Calculated properties

| crystal | space group | case | functional | result |
|---|---|---|---|---|
| cubic Li2TlP | Fm-3m | - | PBEsol | lowest zone-center optical phonon frequency (negative if imaginary) 59.22 cm^-1 |
| rhombohedral AlBN2 | R3m | at 20 GPa | PBEsol | atomic volume 7.6 A^3/atom |